Simulation summary

Calculations on LaOs2B2 (Fddd) (r2SCAN structure, axes a < b < c) with r2SCAN + SOC yield an average Fermi velocity of 3.94 ×10⁵ m/s.
Calculations on the sodium interstitial in cubic calcium difluoride with r²SCAN yield a Bader charge on Na for defect charge state q = +1 of 0.88 e.
With r2SCAN ΔSCF on r2SCAN+rVV10 geometries, we obtain for a C atom (in a molecule with no bond to the surface; bonded to 2 H, C and Si) of intact adsorbed (3-aminopropyl)triethoxysilane on α-cristobalite SiO2(101) with 4.9 Q³ silanols/nm² (coverage 0.61 per nm²) (remark: not checked against measurements) a core-level C 1s binding-energy shift (relative to C bonded to 2 H, C and Si in gaseous APTES) of 0.36 eV, an initial-state part of the C 1s shift (relative to C bonded to 2 H, C and Si in gaseous APTES) of 0.90 eV and a final-state (screening) part of the C 1s shift (relative to C bonded to 2 H, C and Si in gaseous APTES) of -0.54 eV.
With HSE, we obtain for a regular Zn-O bond near the interface of amorphous HfO2 on amorphous InGaZn4O7 (0.2 Å into the amorphous HfO2 from interface 1, total charge 0, reaction: among the atoms of Zn-O + H2O, a step that breaks O-Hf and O-H and forms Ga-O, Zn-O, Zn-O, O-Hf and O-H) (remark: one path at one site in one model; a more direct path may be much lower; an end point may not be fully relaxed; not checked against measurements) an Ea (forward) of 0.77 eV.
Calculations on diffusion of interstitial silicon in tantalum metal (P42/mnm) with RPBE on r2SCAN geometries (remark: not checked against measurements) yield a transition-state solution energy of Si, highest saddle, vs. elemental bulk Si of 2.23 eV.
Calculations on the N interstitial at a ⟨100⟩ edge dislocation in molybdenum (Im-3m) (Burgers vector ⟨100⟩, line along ⟨011⟩, glide plane (011), one defect per 8.9 Å of line) with GGA-PBEsol (remark: the same calculation in r2SCAN missed its lab check in other metals) yield a segregation energy to the dislocation, sign chosen so that positive means attraction of 2.57 eV.
Calculations on the etch step (*Si)2SiF2 + HCl(g) → (*Si)SiClF2 + *SiH (HCl breaking the Si-Si back bond; once the site has reacted with 1 HF) on Si(111):H with one H per top Si (1.15 nm² cell) with transition-state theory on ωB97M-V//r2SCAN+rVV10 (remark: r2SCAN+rVV10 missed its lab check on barriers) yield a log10 r (r in s⁻¹ per free site) from the gas phase at 1 Torr, 25 °C of -23.0, a log10 r (r in s⁻¹ per free site) from the gas phase at 1 Torr, 250 °C of -12.0, a log10 r (r in s⁻¹ per free site) from the gas phase at 1 Torr, 600 °C of -6.0, a log10 of the first-order rate constant in s⁻¹ for reaction of the adsorbed reactant at 25 °C of -16.5 and a log10 of the first-order rate constant in s⁻¹ for reaction of the adsorbed reactant at 250 °C of -4.5.
With PBEsol ΔSCF on r2SCAN geometries, we obtain for a hydrogen–aluminum defect pair (H_i–Al_Ga) in beta-gallia (charge +1, on the Ga site with 6 O at 1.94 to 2.08 Å, atom: O with 1 H at 0.98 Å and 3 Ga at 1.94 to 2.14 Å, 1.0 Å from the defect) (remark: such values missed their lab check) a ΔEB(O 1s) relative to the same site in the perfect lattice of 2.45 eV and a ΔEB(O 1s) relative to the perfect-crystal O site average of 2.23 eV.
With HSE, we obtain for missing O atom with N added, near the boundary of amorphous Al2O3 on amorphous InGaZnO4 (0.2 Å into the amorphous InGaZnO4 from interface 1) (remark: one site in one model) a net spin magnetic moment in charge state +1 of 0.00 μB, a minimum bond length at the N atom (N–O bond), charge state +1 of 1.494 Å and a net atomic charge on the N atom from IAO population analysis, charge state +1 of -0.67 e.
With HSE06 on r2SCAN geometries, we obtain for an O atom (bonded to 1 In and 2 Ga; 3.99 Å from the defect) at an O vacancy (charge +2; the missing O was bonded to 3 Ga; nearest metals Ga at 2.1 Å, Ga at 2.6 Å, Ga at 2.7 Å, Ga at 3.1 Å and Ga at 3.4 Å) in amorphous In-Ga oxide (In:Ga = 1:5) (remark: such values missed their lab check; a learned potential made the glass; includes a lasting rearrangement of the glass; the sign means little, as η is near 1) a ¹⁷O quadrupole coupling constant (C_Q) of -2.56 MHz.
With RPBE ΔSCF on r2SCAN+rVV10 geometries, we obtain for a surface Ni atom (bonded to H and 4 Si, and to Ge of the adsorbate; 0.3 Å above the adsorbate-free surface's top heavy atom) beside intact adsorbed GeH4 on bare NiSi(010), in the setting Pnma, whose b is the shortest axis (coverage 0.89 per nm²) (remark: its lab check passed, but had no case like this; the thin slab distorts; the surface is metastable, as it has a lower form; partly dissociated, with a bond stretched by over 18%; its calibration, in a metal, may not carry over; at best metastable, as a reacted form is lower) a Ni 2p3/2 core-level binding energy (CLBE, Fermi-level reference, aligned to one measured peak) of 853.46 eV.
Calculations on the product adduct of the vapor-phase abstraction step WBr5 + SiH3 → WBr4 + SiH3Br (triplet) with r2SCAN-D4//ωB97X-D3(BJ) (remark: not checked against measurements; strong spin-orbit coupling is left out) yield an enthalpy relative to the separated reactants at 298 K of -194.6 kJ mol⁻¹.
With r2SCAN + transition-state theory with r2SCAN vibrations, we obtain for aluminum–hafnium divacancy in Al3Hf (I4/mmm) (D022 structure) (remark: this method missed its lab check on diffusion in compounds) a log₁₀(Dd / cm² s⁻¹) of the defect itself at 300 °C, perpendicular to the c axis of -15.6.
Calculations on a shorted BaTiO3 FeCAP (P4mm phase, (001) orientation) with SrO-terminated SrRuO3(001) on both sides (13 cation planes thick, ending in TiO2, cubic perovskite SrRuO3 strained to fit the film, abrupt single-domain model) with r2SCAN+rVV10 (remark: not checked against measurements) yield an out-of-plane zero-field polarization of the structure at the film center of 16.6 μC cm⁻², an electric displacement field at the center of the film of 15.4 μC cm⁻², an out-of-plane strain at the film centre with respect to bulk constrained to the same in-plane lattice of -1.3 % and a mean cation–anion relative polar displacement along the plane normal in the bulk of 0.14 Å.
Calculations on AlBr2 on Al-terminated gamma-TiAl(110) with optB88-vdW//rev-vdW-DF2 (remark: the same calculation in rev-vdW-DF2 missed its lab check) yield a formation energy relative to Al(s), HBr(g) and H2(g) of -3.82 eV.
Calculations on an ordered monolayer of the silanetriol C8H20O3Si (O-H* + R-Si(OH)3 → O-Si(OH)2R* + H2O, R = octyl) on OH-terminated α-Al2O3(0001) with a bridging OH density of 15.3 nm⁻² with rev-vdW-DF2 (remark: not checked against measurements; the silanes aren't cross-linked; a small difference, which magnifies errors) yield an incremental reaction energy per added molecule (3.41 → 5.11 nm⁻², negative if exothermic) of 0.2 eV.
With r²SCAN, we obtain for wurtzite Al0.67Sc0.33N with Ca on 2.08% of the cation sites and Ti on 2.08% of the cation sites (stress-free, one quasi-random Al30Sc16TiCaN48 cell) (remark: the same calculation in r2SCAN+rVV10 missed its lab check) an optical dielectric constant normal to the c-axis of 5.06 and an ε∞,∥ of 5.31.
Calculations on polar orthorhombic (Pca21) HfO2 with La on 6.25% of the cation sites and W on 3.12% of the cation sites (stress-free, one quasi-random Hf29La2WO64 cell) with GGA-PBEsol (remark: not checked against measurements) yield a unit-cell edge length a of 5.259 Å, a b lattice parameter of 5.060 Å and a c-axis length of 5.080 Å.
Calculations on an O atom (bonded to 2 Ga and 1 Zn; 3.93 Å from the defect) at interstitial H (charge -1; as a hydroxyl; nearest metals Ga at 2.4 Å, Zn at 2.6 Å, Zn at 2.8 Å, In at 2.9 Å and Ga at 3.0 Å) in amorphous oxide with a metal composition of In:Ga:Zn = 4:2:3 with LAK on r2SCAN geometries (remark: such values missed their lab check; a learned potential made the glass; metals trap two of the electrons, and in HSE06 such forms are almost never as stable as charge +1) yield a ¹⁷O quadrupole coupling constant (C_Q) of 4.08 MHz.
Calculations on the gas-phase reaction Pd(hfac)2 + HF → PdF(hfac) + Hhfac (hfac: hexafluoroacetylacetonato) with r2SCAN-D4//PBE0-D3(BJ) (remark: not checked against measurements) yield a ΔrH(298 K) of 181.4 kJ mol⁻¹.
With r²SCAN, we obtain for Si grain-boundary diffusion in fcc Cu along the Σ5 (210)[001] symmetric tilt boundary (remark: this method missed its lab check) a ΔE_sub of Si relative to the most stable Si state there of 0.00 eV, an energy of the Si–vacancy complex on Cu sites above the most stable Si configuration there of 0.39 eV and a relative energy of the Si interstitial or interstitialcy, referenced to the most stable Si state there of 0.21 eV.
Calculations on one CH4 molecule in amorphous SiBCN with 8 at.% H (Si28B24N54C8H10 model) (at one cell's lowest site, centred 3.06 Å from the nearest atom of the undisturbed glass, closest contact H to B 2.61 Å, at rest) with r2SCAN+rVV10 (remark: the glass is a bond-switching model; bonds of the glass change; for the intact gas, which may also react with the glass; counted from a lower form of the glass) yield a 7th highest harmonic frequency from the guest-only partial Hessian of 1310 cm-1, a 8th highest harmonic frequency from the guest-only partial Hessian of 1300 cm-1, a 9th highest harmonic frequency from the guest-only partial Hessian of 1290 cm-1, a 10th highest harmonic frequency from the guest-only partial Hessian of 290 cm-1, a 11th highest harmonic frequency from the guest-only partial Hessian of 210 cm-1 and a 12th highest harmonic frequency from the guest-only partial Hessian of 170 cm-1.
With ωB97M-V/SMD//B3LYP-D4, we obtain for the attack by the O atom of aqueous NH2OH on HfO2 (modeled by the Hf(OH)3-OHf(OH)3 cluster) with rupture of the Hf–O bond (3 further explicit waters, etchant at 1 mol/L, an alternative to the lowest path found, a path on which the metal first binds the new group) (remark: this method missed its lab check; the metal has fewer neighbors than in many solids, so may react far more easily than its film; the metal may hold too few waters; ωB97M-V's barriers on metals are below measured ones; forms with a further bridge, which can be much lower, were left out) a Gibbs free energy of activation ΔG‡ at 25 °C for the greatest climb from the reactants or any previously reached minimum of 77.7 kJ mol⁻¹.
Calculations on W (Im-3m) (in uniaxial strain normal to (100), lateral lattice held) with r²SCAN (remark: past the first instability in r2SCAN) yield a true axial stress σt under 18% tensile strain of 51.2 GPa, a true axial stress σt under 21% tensile strain of 53.9 GPa, a true axial stress σt under 24% tensile strain of 55.8 GPa, a true axial stress σt under 27% tensile strain of 57.1 GPa, a true axial stress σt under 30% tensile strain of 57.3 GPa and a true axial stress σt under 33% tensile strain of 56.6 GPa.